Compound, Symmetry, Method, Volume [Å³/atom]
F6Pb2Pd, Cmce, r²SCAN, 16.2